Calculated properties

According to vdW-DF3-opt2, NbSn2S5Se in P1 has a D(E) averaged from about 0.4 eV below to about 0.4 eV above E_F of 0.262 states/eV per atom.
At the r²SCAN-L level, the hafnium titanium nitride Hf3TiN in Amm2 shows a D(E) averaged from about 0.4 eV below to about 0.4 eV above E_F of 0.699 states/eV per atom.
At the DFT (r2SCAN) level, Se substituting for S in Mo4GaTe4S4 in I-4m2 (1 in 8) shows a D(E) averaged from about 0.4 eV below to about 0.4 eV above E_F of 0.453 states/eV per atom, a spin polarization around the Fermi energy of -25.86 %, a total spin moment m_s of the cell of 1.986 μ_B and a largest atomic spin magnetic moment of 0.262 μ_B.
According to TM, Pt at the Ni position in AsHf2NiP in P63/mmc (1 out of 6) has a D(E) averaged from about 0.4 eV below to about 0.4 eV above E_F of 0.243 states/eV per atom.
At the SOGGA level, a neutral Pt-on-Ga antisite in FePt2Ga in I4/mmm (32-atom cell) shows a D(E) averaged from about 0.4 eV below to about 0.4 eV above E_F of 0.795 states/eV per atom, a spin polarization around the Fermi energy of -64.75 %, a total spin moment m_s of the cell of 27.2 μ_B and a largest atomic spin magnetic moment of 3.020 μ_B.
At the DFT (r2SCAN) level, Ir substituting for Pd in PdTe2 in P-3m1 (1 in 9) shows a D(E) averaged from about 0.4 eV below to about 0.4 eV above E_F of 0.415 states/eV per atom.
According to DFT (PBEsol), a neutral In vacancy in ScZnIn2 intermetallic in Cmcm (simulation box of 32 atoms) has a D(E) averaged from about 0.4 eV below to about 0.4 eV above E_F of 0.496 states/eV per atom.
At the LDA (VWN) level, Ag at the Au position in L10 AuCu (doped with 25% silver) shows a D(E) averaged from about 0.4 eV below to about 0.4 eV above E_F of 0.303 states/eV per atom.
At the hybrid DFT (HSE06) level, Ru4Ag2Cu5Ni intermetallic in Cm shows a D(E) averaged from about 0.4 eV below to about 0.4 eV above E_F of 0.659 states/eV per atom.
At the DFT (PBEsol) level, TaRhNi4 intermetallic in F-43m shows a D(E) averaged from about 0.4 eV below to about 0.4 eV above E_F of 1.148 states/eV per atom, a shear modulus (VRH average) of 125.3 GPa, a polycrystalline Young's modulus (Hill) of 324.3 GPa, an elastic stiffness c11 of 424.1 GPa, an elastic stiffness c12 of 182.2 GPa and an elastic stiffness c44 of 128.3 GPa.
At the DFT (PBEsol) level, Zr at the La position in BiLaSbY in R3m (doped with 14.3% zirconium) shows a D(E) averaged from about 0.4 eV below to about 0.4 eV above E_F of 0.221 states/eV per atom.
At the DFT (PBEsol) level, MgScPt intermetallic in Pnma shows a D(E) averaged from about 0.4 eV below to about 0.4 eV above E_F of 0.638 states/eV per atom.
At the BEEF-vdW level, La5Al2Sn intermetallic in I4/mcm shows a D(E) averaged from about 0.4 eV below to about 0.4 eV above E_F of 1.201 states/eV per atom.
At the SG4 level, a neutral Al vacancy (site 5 of 6) in Al6Ga2N7P in P3m1 (simulation box of 48 atoms) shows a D(E) averaged from about 0.4 eV below to about 0.4 eV above E_F of 0.071 states/eV per atom.
According to DFT (r2SCAN), neutral Nb on the Ti site (site 2 of 2) in zirconium titanium niobium nitride Zr2Ti2NbN5 in R3m (simulation box of 40 atoms) (remark: doubtful: the cells may differ in a second way, such as a distortion that only some of them made, so their differences needn't come from the stated change) has a D(E) averaged from about 0.4 eV below to about 0.4 eV above E_F of 0.376 states/eV per atom.
According to WC, TiV2Si6 in C222 has a D(E) averaged from about 0.4 eV below to about 0.4 eV above E_F of 0.381 states/eV per atom.
At the DFT (LDA) level, AsCu3S4 in P-43m shows a D(E) averaged from about 0.4 eV below to about 0.4 eV above E_F of 0.398 states/eV per atom.
At the hybrid DFT (HSE06) level, a neutral Au vacancy (site 4 of 5) in Au5GaSn4 in P1 (30-atom cell) shows a D(E) averaged from about 0.4 eV below to about 0.4 eV above E_F of 0.345 states/eV per atom.
According to DFT (PBEsol), W at the Si position in hexagonal pentaniobium trisilicide (doped with 5.56% tungsten) has a D(E) averaged from about 0.4 eV below to about 0.4 eV above E_F of 0.657 states/eV per atom.
According to DFT (r2SCAN), a neutral O vacancy (site 3 of 4) in hafnium tungsten titanium oxide HfW2TiO8 in Cmm2 (simulation box of 24 atoms) has a D(E) averaged from about 0.4 eV below to about 0.4 eV above E_F of 0.278 states/eV per atom.
According to DFT (PBEsol), Ag at the Mn position (next to 6 Al and 6 Mn) in rhombohedral Al8Mn5 (1 out of 10) (remark: doubtful) has a D(E) averaged from about 0.4 eV below to about 0.4 eV above E_F of 0.591 states/eV per atom, a spin polarization around the Fermi energy of -14.59 %, a total spin moment m_s of the cell of 5.832 μ_B and a largest atomic spin magnetic moment of 1.603 μ_B.
At the DFT (PBEsol) level, the hafnium cobalt germanide Hf3Co4Ge4 in Immm shows a D(E) averaged from about 0.4 eV below to about 0.4 eV above E_F of 0.686 states/eV per atom.
According to WC, a neutral interstitial H atom in nickel (Ni) (simulation box of 27 atoms) has a D(E) averaged from about 0.4 eV below to about 0.4 eV above E_F of 1.477 states/eV per atom, a spin polarization around the Fermi energy of -62.82 %, a total spin moment m_s of the cell of 15.8 μ_B and a largest atomic spin magnetic moment of 0.647 μ_B.
At the hybrid DFT (HSE06) level, Al3As8B4In in Cm shows a D(E) averaged from about 0.4 eV below to about 0.4 eV above E_F of 0.038 states/eV per atom.
At the hybrid DFT (HSE06) level, Ge at the Bi position in BiC2Sc4 in R-3m (1 out of 4) shows a D(E) averaged from about 0.4 eV below to about 0.4 eV above E_F of 0.407 states/eV per atom.
At the DFT (r2SCAN) level, neutral Te on the Sb site in Ag2SbSnTe4 in P2/m (simulation box of 32 atoms) shows a D(E) averaged from about 0.4 eV below to about 0.4 eV above E_F of 0.296 states/eV per atom.
According to DFT (r2SCAN), AsGe5Pt9 in P21/m (pair in the middle configuration) has a D(E) averaged from about 0.4 eV below to about 0.4 eV above E_F of 0.363 states/eV per atom.
At the DFT (PBEsol) level, Nb at the Sn position in cobalt distannide (CoSn2) in I4/mcm (doped with 25% niobium) shows a D(E) averaged from about 0.4 eV below to about 0.4 eV above E_F of 0.707 states/eV per atom.
According to hybrid DFT (HSE06), a neutral Ca vacancy in CaGa3Al intermetallic in I4mm (simulation box of 25 atoms) has a D(E) averaged from about 0.4 eV below to about 0.4 eV above E_F of 0.236 states/eV per atom.
At the DFT (r2SCAN) level, Nb at the Hf position (6-fold site) in Hf2S5TaTe in P3m1 (1 out of 8) shows a D(E) averaged from about 0.4 eV below to about 0.4 eV above E_F of 0.396 states/eV per atom.
At the r²SCAN+D3(BJ) level, Rh substituting for Ir in BaIrSnGe in P4/nmm (1 in 8) shows a D(E) averaged from about 0.4 eV below to about 0.4 eV above E_F of 0.381 states/eV per atom.
At the SOGGA11 level, Ni at the Al position in silver copper aluminum sulfide AgCu2AlS4 in I-42m (1 out of 4) shows a D(E) averaged from about 0.4 eV below to about 0.4 eV above E_F of 0.682 states/eV per atom.